LC-ωPBE-D3(BJ)/SMD//B3LYP-D4 gives the aqueous cleavage of the Si-O bond of Si(OH)3-OAs(OH)2 (a cluster model of arsenic-doped oxide) by H3PO4 with H3O⁺ (3 further explicit waters, etchant at 1 mol/L, its parts already together, associative path) (remark: this method missed its lab check; a structure keeps a stray imaginary mode) a ΔG(separated reactants → reactant complex) at 25 °C of 9.4 kJ/mol.